Computed values

Compound, Symmetry, Case, Functional, Lowest ω_opt(Γ) (< 0 if imaginary) [cm⁻¹]
CMn2, "P-3m1, No. 164", -, GGA-PBEsol, 188.7
kesterite Cu2ZnGeS4, -, -1.5% (110) biaxial strain, MACE-MPA-0+D3(BJ) (machine-learned potential), 71.52